[GGA-PBEsol] Cd3S2Se in Fdd2, (0 1 0) face, 6.3 Å thick film: surface energy = 0.4 J/m2
[HSE] GaInSrZn2 in Imm2, (0 1 0) face, 8.7 Å thick film (remark: doubtful: it includes the strain energy of another functional's geometry): surface energy = 0.8 J/m2
[GGA-PBEsol] Cd2ZnWO6 in P21/c, (010) surface, 11.0 Å film: surface energy = 0.8 J/m2
[GGA-PBEsol] RbCrI3 in C2/m, (100) surface, 13.6 Å film: surface energy = 0.1 J/m2
[r2SCAN+rVV10] CuMgP in P-62m, (10-10) face, 5.4 Å thick film: surface energy = 1.4 J/m2
[GGA-PBEsol] N2OZr2 in I4/mmm, (1 0 1) face, 11.3 Å thick film: surface energy = 1.0 J/m2
[SevenNet-0 (machine-learned potential)] Ag2AuSn4 in C2/m, (0 0 1) face, 11.0 Å thick film: surface energy = 0.4 J/m2
[PET-OMat-S (machine-learned potential)] Br2Cs2I4Nb in C2/m, (1 1 0) face, 20.4 Å thick film: surface energy = 0.1 J/m2
[HSE] RuCo2Cu in I-4m2, (100) surface, 5.3 Å film (remark: doubtful: it includes the strain energy of another functional's geometry): surface energy = 2.0 J/m2
[SevenNet-l3i5 (machine-learned potential)] Au6In2Pd in C2/m, (0 1 0) face, 6.2 Å thick film: surface energy = 0.7 J/m2
[GGA-PBEsol] ordered Mg0.5Zn0.5Hf0.5Zr0.5 in P4mm, (1 1 0) face, 10.9 Å thick film: surface energy = 1.6 J/m2
[MACE-MPA-0 (machine-learned potential)] Ir2MgTi2 in P4/mbm, (1 0 0) face, 11.1 Å thick film: surface energy = 2.0 J/m2
[GGA-PBEsol] AgScSe2 in P212121, (1 0 0) face, 6.0 Å thick film: surface energy = 0.6 J/m2
[GGA-PBEsol] CoHf4P in P4/mcc, (1 0 1) face, 6.1 Å thick film: surface energy = 2.1 J/m2
[r2SCAN+SOC] Cd2ZnS2Te in Cm, (010) surface, 6.2 Å film (remark: doubtful: it includes the strain energy of another functional's geometry): surface energy = 0.4 J/m2
[r²SCAN] Ru6TaTi5 in Immm, (0 0 1) face, 19.5 Å thick film: surface energy = 2.7 J/m2
[SG4] AuInTe3Zr in Cmcm, (0 1 0) face, 14.9 Å thick film (remark: doubtful: it includes the strain energy of another functional's geometry): surface energy = 0.1 J/m2
[DFT-LDA] CuScY in P4/nmm, (1 0 0) face, 11.1 Å thick film (remark: doubtful: it includes the strain energy of another functional's geometry): surface energy = 1.4 J/m2
[GGA-PBEsol] As2Mg2Y in P-3m1, (0001) face, 13.7 Å thick film: surface energy = 0.7 J/m2
[GGA-PBEsol] KPrS2 in R-3m, (11-20) face, 4.1 Å thick film: surface energy = 0.6 J/m2
[DFT-LDA] CuScSrTe3 in P21/m, (0 1 0) face, 4.2 Å thick film (remark: doubtful: it includes the strain energy of another functional's geometry): surface energy = 0.5 J/m2
[GGA-PBEsol] Sn5SSe4 in I4/mmm, (100) surface, 4.2 Å film: surface energy = 0.2 J/m2
[GGA-PBEsol] Ag4Al2Mg in R-3m, (0001) face, 6.9 Å thick film: surface energy = 0.9 J/m2
[HSE12s] Ag3Cu2 in I4/mmm, (1 1 0) face, 7.9 Å thick film (remark: doubtful: it includes the strain energy of another functional's geometry): surface energy = 0.9 J/m2
[HISS] OSrTeZn in P63mc, (11-20) face, 4.2 Å thick film (remark: doubtful: it includes the strain energy of another functional's geometry): surface energy = 0.4 J/m2
[PET-MAD-S 1.6 (machine-learned potential)] Mg3Au2In in P4/mmm, (101) surface, 9.4 Å film: surface energy = 1.0 J/m2
[SevenNet-0 (machine-learned potential)] NTaW in P4/nmm, (1 0 0) face, 6.1 Å thick film: surface energy = 2.8 J/m2
[r2SCAN-L] ordered TiIn0.5Ga0.5 in P4/mmm, (1 1 0) face, 4.1 Å thick film (remark: doubtful: it includes the strain energy of another functional's geometry): surface energy = 1.4 J/m2
[r²SCAN] AuNaO2 in Cmcm, (1 0 0) face, 7.2 Å thick film: surface energy = 0.3 J/m2
[GGA-PBEsol] AlAuCaMg in C2/m, (0 0 1) face, 15.1 Å thick film: surface energy = 1.0 J/m2
[HSE] CaScSe2 in R-3m, (10-10) face, 4.5 Å thick film (remark: doubtful: it includes the strain energy of another functional's geometry): surface energy = 0.8 J/m2
[PET-OMat-S (machine-learned potential)] SrCa2N2 in P-3m1, (11-20) surface, 7.9 Å film: surface energy = 0.8 J/m2